Calculated properties

With DD-PBE0 on HSE06 geometries, we obtain for a nearest-neighbor La_Al–Zr_Al pair in alpha-Al₂O₃ (charge -1, spin 1, about C1 symmetry, nucleus: O with 2 Al at 1.73 to 1.82 Å, 1 Zr at 2.09 Å and 1 La at 2.40 Å, 2.09 Å from the atom with the most spin) a ¹⁷O isotropic hyperfine coupling constant of 3.34 MHz, an anisotropic ¹⁷O hyperfine coupling constant b (A∥ = a + 2b) of 1.46 MHz, a ¹⁷O quadrupolar coupling constant C_Q of -2.07 MHz and a Voronoi spin population of the atom of 0.095 electrons. With HSE06, we obtain for Tc substituting for Ga in β-gallium oxide (charge +1, spin 3/2, on the Ga site with 6 O at a mean 2.00 Å, about Cs symmetry, nucleus: Ga with 4 O at 1.82 to 1.86 Å, 3.38 Å from the atom with the most spin, mean of 2 alike, the higher in isotropic coupling's size of 2 such) (remark: the isotropic part lacks core polarization) a gallium-69 hyperfine parameter along the principal axis of weakest coupling of 15.3 MHz, a gallium-69 hyperfine parameter along the principal axis of second-strongest coupling of 15.5 MHz and a ⁶⁹Ga principal hyperfine coupling constant (largest in magnitude) of 19.2 MHz. With HSE06, we obtain for S substituting for Se beside an empty Se site in the other Se sublayer of an unsupported 2H-WSe₂ monolayer (remark: such sites, shapes and spins missed their lab check) a total spin magnetisation (q = 0) of 0.0 μB, a shortest S–W bond length, charge state 0 of 2.37 Å, a q_Bader(S), charge state 0 of -0.80 e, a total spin magnetisation (q = -1) of 1 μB, a shortest S–W bond length, charge state -1 of 2.37 Å and a q_Bader(S), charge state -1 of -0.83 e. Calculations on Mg transport along the Σ11 (113)/[11̄0] symmetric tilt grain boundary in face-centred cubic Al with PBEsol (remark: the same calculation in r2SCAN missed its lab check) yield an energy of substitutional Mg above the most favourable Mg configuration there of 0.00 eV and a ΔE(Mg_Al–V_Al) vs. the lowest-energy Mg configuration there of 0.52 eV.